Within r2SCAN+rVV10//rev-vdW-DF2, the reaction cyclo[C(CHCH2)CHCHCHCHCH]* → cyclo[C(CHCH)CHCHCHCHCH]* + H* on Mo(111) (remark: the same calculation in rev-vdW-DF2 missed its lab check) is found to have an activation barrier relative to the adsorbed reactant of 0.87 eV and an apparent activation energy relative to the gas-phase reactant of -2.76 eV.
Within RPBE//rev-vdW-DF2, CH$_{3}$C(CH$_{3}$)NH(ads) → CH$_{3}$C(CH$_{3}$)N(ads) + H(ads) on hexagonal MoSi$_{2}$(10$\bar{1}$1) (Si termination) is found to have an activation barrier relative to the adsorbed reactant of 0.97 eV and an apparent activation energy relative to the gas-phase reactant of 0.28 eV.
Within r2SCAN+rVV10//rev-vdW-DF2, the dissociation of Mo(HF)(NH)F$_{3}$* into Mo(NH)F$_{3}$* and HF* on Mo/N-terminated β-Mo$_{2}$N(001) (remark: the same calculation in rev-vdW-DF2 missed its lab check) is found to have an activation barrier relative to the adsorbed reactant of 0.17 eV.
the reaction Al(CH3)2(Cp)* → Al(CH3)(Cp)* + CH3* on Al/Ni-terminated NiAl(110) was studied in r2SCAN+rVV10//rev-vdW-DF2 (remark: the same calculation in rev-vdW-DF2 missed its lab check), where its activation barrier relative to the adsorbed reactant equals 0.63 eV and its apparent activation energy relative to the gas-phase reactant equals -1.01 eV.
Within RPBE//rev-vdW-DF2, the reaction TiCp(NH)Cl2* → TiCpNCl2* + H* on N/Ti-terminated TiN(100) is found to have an activation barrier relative to the adsorbed reactant of 1.08 eV.
H elimination from adsorbed cyclo[C(CHC)CHCHCHCH] to adsorbed cyclo[C(CHC)CCHCHCH] plus adsorbed H on the Al-terminated RuAl(100) surface was studied in r2SCAN+rVV10//rev-vdW-DF2 (remark: the same calculation in rev-vdW-DF2 missed its lab check; the program warned about an electronic state), where its activation barrier relative to the adsorbed reactant equals 1.52 eV.
CH$_{3}$NCCH(ads) → CH$_{2}$NCCH(ads) + H(ads) on the Ru(10$\bar{1}$1) surface was studied in optB88-vdW//rev-vdW-DF2 (remark: the same calculation in rev-vdW-DF2 missed its lab check), where its activation barrier relative to the adsorbed reactant equals 0.80 eV.
CHNH* → CNH* + H* on the Si-terminated TaSi$_{2}$(10$\bar{1}$2) surface was studied in RPBE//rev-vdW-DF2 (remark: the surface itself rearranges), where its activation barrier relative to the adsorbed reactant equals 1.16 eV.